Computed values

crystal & symmetry & case & functional & result \\
\hline
ScAsS$_3$ & Pnma, orthorhombic & evaluated at temperature T = 600 K & r2SCAN+rVV10 & lattice thermal conductivity 1.9 W m-1 K-1; phonon thermal conductivity of the isotopically pure crystal 1.9 W m-1 K-1; κ$_{lat}$ (grain size 100 nm) 1.6 W m-1 K-1; lattice thermal diffusivity (D$_{lat}$) 1.0 mm²/s; isochoric heat capacity per unit volume 1.82 MJ/(m³ K); specific-heat-weighted anharmonic phonon linewidth in percent of frequency 4.0 \\
Ca$_4$BiNTe & Cmcm, orthorhombic & evaluated at temperature T = 600 K & r2SCAN+rVV10 & lattice thermal conductivity 1.7 W m-1 K-1; phonon thermal conductivity of the isotopically pure crystal 1.7 W m-1 K-1; κ$_{lat}$ (grain size 100 nm) 1.3 W m-1 K-1; lattice thermal diffusivity (D$_{lat}$) 1.1 mm²/s; isochoric heat capacity per unit volume 1.55 MJ/(m³ K); specific-heat-weighted anharmonic phonon linewidth in percent of frequency 5.1 \\
CuAuAl$_2$Te$_4$ & I$\bar{4}$, tetragonal & evaluated at temperature T = 300 K & r2SCAN+rVV10 & lattice thermal conductivity along the a axis 1.5 W m-1 K-1; lattice thermal conductivity along the b axis 1.5 W m-1 K-1; lattice thermal conductivity along the c axis 1.1 W m-1 K-1 \\
Ca$_5$Zr$_3$F$_{22}$ & P2$_1$2$_1$2, orthorhombic & evaluated at temperature T = 300 K & r2SCAN & lattice thermal conductivity 1.4 W m-1 K-1; phonon thermal conductivity of the isotopically pure crystal 1.5 W m-1 K-1; κ$_{lat}$ (grain size 100 nm) 1.4 W m-1 K-1; lattice thermal diffusivity (D$_{lat}$) 0.50 mm²/s; isochoric heat capacity per unit volume 2.88 MJ/(m³ K); specific-heat-weighted anharmonic phonon linewidth in percent of frequency 4.1 \\
Cs$_2$MnF$_4$ (cesium tetrafluoromanganate(II)) & I4/mmm, tetragonal & evaluated at temperature T = 300 K & r2SCAN+U & lattice thermal conductivity 1.7 W m-1 K-1; phonon thermal conductivity of the isotopically pure crystal 1.7 W m-1 K-1; κ$_{lat}$ (grain size 100 nm) 1.3 W m-1 K-1; lattice thermal diffusivity (D$_{lat}$) 0.87 mm²/s; isochoric heat capacity per unit volume 1.96 MJ/(m³ K); specific-heat-weighted anharmonic phonon linewidth in percent of frequency 5.6 \\
Cs$_2$Li$_2$TiO$_4$ & P$\bar{1}$, triclinic & evaluated at temperature T = 300 K & r2SCAN & lattice thermal conductivity 1.0 W m-1 K-1; phonon thermal conductivity of the isotopically pure crystal 1.1 W m-1 K-1; κ$_{lat}$ (grain size 100 nm) 0.90 W m-1 K-1; lattice thermal diffusivity (D$_{lat}$) 0.54 mm²/s; isochoric heat capacity per unit volume 1.94 MJ/(m³ K); specific-heat-weighted anharmonic phonon linewidth in percent of frequency 5.6 \\
InAlO3 & R-3 & at 300 K & r2SCAN & lattice thermal conductivity along the a axis 13 W m-1 K-1; lattice thermal conductivity along the b axis 13 W m-1 K-1; lattice thermal conductivity along the c axis 14 W m-1 K-1 \\
CaO2 & Immm & at 300 K & r2SCAN & lattice thermal conductivity 12 W m-1 K-1; phonon thermal conductivity of the isotopically pure crystal 12 W m-1 K-1; κ$_{lat}$ (grain size 100 nm) 8.6 W m-1 K-1; lattice thermal diffusivity (D$_{lat}$) 4.5 mm²/s; isochoric heat capacity per unit volume 2.63 MJ/(m³ K); specific-heat-weighted anharmonic phonon linewidth in percent of frequency 2.4 \\
Y$_3$CuSiS$_7$ & P6$_3$, hexagonal & evaluated at temperature T = 300 K & r2SCAN & lattice thermal conductivity along the a axis 1.9 W m-1 K-1; lattice thermal conductivity along the b axis 1.9 W m-1 K-1; lattice thermal conductivity along the c axis 2.6 W m-1 K-1 \\
CdSnSbAs & Cc, monoclinic & evaluated at temperature T = 600 K & r2SCAN+rVV10 & lattice thermal conductivity along the a axis 2.2 W m-1 K-1; lattice thermal conductivity along the b axis 2.0 W m-1 K-1; lattice thermal conductivity along the c axis 2.2 W m-1 K-1 \\
ordered Ge$_{0.5}$Si$_{0.5}$O$_2$ & P3$_1$21, trigonal & evaluated at temperature T = 600 K & r2SCAN & lattice thermal conductivity along the a axis 2.1 W m-1 K-1; lattice thermal conductivity along the b axis 2.1 W m-1 K-1; lattice thermal conductivity along the c axis 4.3 W m-1 K-1 \\
BiNbO$_4$ (bismuth niobate) & C2/c, monoclinic & evaluated at temperature T = 300 K & r2SCAN & lattice thermal conductivity 1.7 W m-1 K-1; phonon thermal conductivity of the isotopically pure crystal 1.7 W m-1 K-1; κ$_{lat}$ (grain size 100 nm) 1.6 W m-1 K-1; lattice thermal diffusivity (D$_{lat}$) 0.68 mm²/s; isochoric heat capacity per unit volume 2.51 MJ/(m³ K); specific-heat-weighted anharmonic phonon linewidth in percent of frequency 6.9 \\